Computed values

compound & symmetry & system & theory & theoretical band gap [eV] \\
\hline
Ga4InAs2Sb3 (1 0 0) surface & I-4m2 & 8.5 Å thick & HISS & 1.11 \\
SnPt2Se6 & P-31m & sheet, 2 layers & HSE06+D3 & 1.96 \\
Ga2Ir4SrGe4 & - & (001)-cut slab, thickness t ≈ 9 Å (ordered-cell indices), Pb substitution at the outermost Ge sites & DFT (PBEsol) & 0.00 \\
AlB2-type BaGa2 & P6/mmm & (11-20) surface, 8.7 Å film & vdW-DF-cx & 0.00 \\
TaCu2Al & P4mm & (110) surface, 6.0 Å film & HISS & 0.00 \\
IrKF6 (11-20) surface & R-3m & 15.2 Å thick & HISS & 2.62 \\
HgCdZn2Te4 & I-42m & - & HSE06 hybrid DFT & 1.31 \\
AlPdZr2 & - & (110)-cut slab, ca. 11 Å thick, outermost aluminum exchanged for gallium & HSE06 hybrid DFT & 0.00 \\
IrFe2Zr3 (1 1 0) surface & P4/mmm & 9.0 Å thick & HISS & 0.00 \\
Pd2Pt5Fe5 (1 0 0) surface & C2/m & 18.1 Å thick & r2SCAN meta-GGA & 0.00 \\
TlHF2 & - & (100)-cut slab, thickness t ≈ 9 Å (ordered-cell indices), Br substitution at the outermost F sites & sX-LDA & 2.83 \\
TiSrF6 & Fm-3m & - & HISS & 8.27 \\
CoMoTa2 (1 1 0) surface & P4/mmm & 6.7 Å thick & r2SCAN meta-GGA & 0.00 \\
RhMo2Ta3 & Cmmm & - & vdW-DF-cx & 0.00 \\
Bi4Se4ICl3 & Pm & - & HSE06@PBE & 2.14 \\
CuAgHf2 (1 1 0) surface & P4mm & 14.1 Å thick & HSE06 hybrid DFT & 0.00 \\